{"compound": "hydroxylated α-cristobalite SiO₂(101) (single silanols, 4.9 OH/nm²)", "system": "Si atom (in C3H7ClSi; bonded to C and Cl, and to O of the surface) of the adsorbed product of the step O-Si(nPr)Cl2* + H → O-Si(nPr)Cl* + HCl (earlier: Si(nPr)Cl3 binds at O-H and loses Cl as HCl), adsorbed at a surface density of 0.61 × 10¹⁴ per cm²", "method": "r2SCAN ΔSCF on r2SCAN+rVV10 geometries", "remark": "not checked against measurements; the product may have lower forms", "core-level Si 2p3/2 binding-energy shift (relative to Si bonded to C and 3 Cl in gaseous Si(nPr)Cl3) [eV]": -1.20, "initial-state part of the Si 2p3/2 shift (relative to Si bonded to C and 3 Cl in gaseous Si(nPr)Cl3) [eV]": -0.74, "final-state (screening) part of the Si 2p3/2 shift (relative to Si bonded to C and 3 Cl in gaseous Si(nPr)Cl3) [eV]": -0.46}
{"compound": "am-Al₂O₃ with a surface OH concentration of 7.2 per nm²", "system": "Si atom (bonded to C and 3 Cl, and to O of the surface) of intact adsorbed Si(nPr)Cl3, adsorbed at a surface density of 0.90 × 10¹⁴ per cm²", "method": "PBEsol ΔSCF on r2SCAN+rVV10 geometries", "remark": "not checked against measurements; one small patch, and a learned potential made the glass; the surface is metastable, as it has a lower form; at best metastable, as a reacted form is lower; a bond of the surface opens", "core-level Si 2p3/2 binding-energy shift (relative to Si bonded to C and 3 Cl in gaseous Si(nPr)Cl3) [eV]": -0.99}